First-principles data

formula	space group	case	theory	remark	result
Zr2Sn	I4/mmm	(101) surface, 13.8 Å film	HSE06	-	electronic DOS in a window of about ±0.2 eV centered on the Fermi energy 0.360 states/eV per atom
TaNbMo2S7Se	#8	-	OFR2	-	theoretical Eg 0.00 eV
Rh4Zn2SnSi	#123	Bi incorporated on the Sn sublattice (Bi_Sn), substitution level 1/4	PBEsol	-	electronic DOS in a window of about ±0.4 eV centered on the Fermi energy 0.340 states/eV per atom
FeCo7 (11-20)	#187	t_film = 3.7 Å	HISS	doubtful: the cells may differ in a second way, such as a distortion that only some of them made, so their differences needn't come from the stated change	electronic DOS in a window of about ±0.2 eV centered on the Fermi energy 0.132 states/eV per atom